Calculated properties

| Compound | Symmetry | Theory | G [GPa] | Elastic modulus (E) [GPa] |
|---|---|---|---|---|
| MgZn2Sb2 | P-3m1 | r2SCAN meta-GGA | 18 | 48 |
| Y2Zn15Al2 | R-3m | r2SCAN meta-GGA | 67 | 162 |
| Hf3ZrO | Cm | r2SCAN meta-GGA | 64 | 166 |
| Be3CoS4 | P3m1 | r2SCAN meta-GGA | 57 | 141 |
| ZrSiTe | P4/nmm | r2SCAN+D4 | 41 | 95 |
| Nd2MgSnO6 | P2_1/c | r2SCAN meta-GGA | 80 | 204 |
| CoZn2Sn | P4_2/mnm | r2SCAN+rVV10 | 52 | 134 |
| Sc3TiN4 | Pm-3m | r2SCAN meta-GGA | 183 | 435 |
| RbLi2I2Br | Imm2 | r2SCAN meta-GGA | 5 | 14 |
| CsBa5Ta4Nb2O18 | P-6m2 | r2SCAN meta-GGA | 78 | 201 |
| Fe3Zn | Fm-3m | r2SCAN meta-GGA | 53 | 143 |
| Sc2OS | P6_3/mmc | r2SCAN+rVV10 | 99 | 242 |